Within r2SCAN meta-GGA, a (112̄0)-oriented surface of trigonal MgLaNi₂Si₂ in No. 164 (4.1-Å-thick slab) is found to have a surface energy of 1.31 J/m2.
Within HSE06 hybrid DFT, a neutral Se vacancy (site 2 of 3) in La8P3Se5 in R-3m (32-atom cell, from the pure elements) (remark: doubtful: it includes the strain energy of another functional's geometry) is found to have a formation energy of 4.92 eV.
A nanosheet of hexagonal platinum(IV) sulfide (PtS₂) in No. 186 (4-layer-thick film) was studied in r2SCAN+D3(BJ) (remark: doubtful), where its ionization energy equals 6.15 eV.
A film with its surfaces parallel to the (101̄0) planes of Ca₂Ag (around 7 angstroms thick, outermost calcium swapped out for lanthanum) was studied in DFT (PBEsol), where its density of states within about 0.2 eV of the Fermi level equals 1.325 states/eV per atom.
A (001)-oriented surface of monoclinic Sc₂Ta₃C₄ in No. 12 (13.7-Å-thick slab) was studied in r2SCAN meta-GGA, where its mean distance to the nearest neighbour equals 2.172 Å, its distance between the film's outermost nuclei equals 12.17 Å and its shortest distance between two atoms equals 2.121 Å.
Within HSE06 hybrid DFT, a (100)-oriented surface of orthorhombic ZrNbSb in No. 62 (7.3-Å-thick slab) is found to have a work function of 2.74 eV.
Within r2SCAN+D3(BJ), Mg3Y3CuZnGa in P3 is found to have a density of states within about 0.4 eV of the Fermi level of 0.691 states/eV per atom.
A neutral O interstitial in Ti3CrTe8 in R-3m (24-atom cell) was studied in rVV10, where its density of states within about 0.4 eV of the Fermi level equals 0.504 states/eV per atom, its spin polarisation near the Fermi level equals 10.39 %, its net spin moment of the cell equals 5.61 μB and its largest spin moment on one atom equals 2.772 μB.
Within r2SCAN meta-GGA, cubic MgPtIn in No. 216 is found to have a bulk modulus of 92 GPa.
Within optB88-vdW, a (110)-oriented surface of cubic CaYPt₂ in No. 225 (4.9-Å-thick slab) (remark: doubtful) is found to have a density of states within about 0.2 eV of the Fermi level of 0.624 states/eV per atom.
Within PET-OMat-S (machine-learned potential), a Sb dopant on an As site in orthorhombic In₃AsSSe₂ in No. 31 (1/4 substitution) is found to have a substitution energy of 0.49 eV.
Within rev-vdW-DF2, a nanosheet of CdCl2-type cobalt dichloride in No. 166 (2-layer-thick film) is found to have an ionization energy of 6.39 eV.
A (010)-oriented surface of monoclinic Ba₅SnS₆ in No. 12 (13.3-Å-thick slab) was studied in DFT-LDA, where its calculated smallest direct gap equals 2.116 eV.
Within DFT-LDA, a nanosheet of Hf₂ZrS₄Se₂ is found to have an electron affinity of 5.35 eV.
A Ge dopant on an Al site in τ-manganese aluminum (1/16 substitution) was studied in DFT (PBEsol) (remark: doubtful: it relaxed to a cell whose proportions differ from the given one's by over 8%), where its density of states within about 0.4 eV of the Fermi level equals 0.587 states/eV per atom, its spin polarisation near the Fermi level equals -40.82 %, its net spin moment of the cell equals 35.53 μB and its largest spin moment on one atom equals 2.261 μB.
A Zn dopant on a Pt site (site 1 of 5) in orthorhombic Pt₇Ag₅ in No. 25 (1/21 substitution) was studied in r2SCAN meta-GGA, where its lattice constant a equals 2.773 Å, its lattice constant b equals 8.438 Å, its lattice constant c equals 8.160 Å, its mean distance from the doped site to its 12 nearest neighbours equals 2.820 Å and its change in volume per atom equals -0.232 %.
A neutral Ti antisite on the Ni site (8-fold site) in monoclinic TiNi₂Te₃ in No. 11 (relative to the pure elements, supercell of 24 atoms) was studied in DFT-LDA (remark: doubtful: it includes the strain energy of another functional's geometry), where its formation energy equals -1.26 eV.
monoclinic SnSi₆C in No. 8 was studied in DFT-LDA (remark: doubtful: it includes the strain energy of another functional's geometry), where its formation energy equals 0.22 eV/atom.
Within HSE12s, the (100) surface of FeCoPt in I4mm (6.7 Å film) is found to have a density of states within about 0.2 eV of the Fermi level of 0.293 states/eV per atom, a spin polarisation near the Fermi level of -22.67 % and a largest spin moment on one atom of 3.523 μB.
Within r2SCAN meta-GGA, a neutral Ni-on-Pd antisite (next to 2 Ag, 2 Ni and 8 Pd) in Pd6NiAg in P4/mmm (32-atom cell) is found to have a density of states within about 0.4 eV of the Fermi level of 1.031 states/eV per atom, a spin polarisation near the Fermi level of -44.35 %, a net spin moment of the cell of 11.09 μB and a largest spin moment on one atom of 1.052 μB.
Within MS1, a (101̄0)-oriented surface of hexagonal CaPtAl in No. 189 (17.8-Å-thick slab) (remark: doubtful) is found to have a density of states within about 0.2 eV of the Fermi level of 0.432 states/eV per atom.
The (110) surface of AuAg5 in P4/mmm (4.1 Å film) was studied in r2SCAN+SOC, where its density of states within about 0.2 eV of the Fermi level equals 0.262 states/eV per atom.
Within optB88-vdW, a (110)-oriented surface of tetragonal AgInSn₂ in No. 123 (7.0-Å-thick slab) (remark: doubtful: it includes the strain energy of another functional's geometry) is found to have a surface energy of 0.40 J/m2.
A (101)-oriented surface of tetragonal Ti₄IrAu in No. 123 (11.6-Å-thick slab) was studied in vdW-DF-C09 (remark: doubtful: it includes the strain energy of another functional's geometry), where its surface energy equals 2.70 J/m2.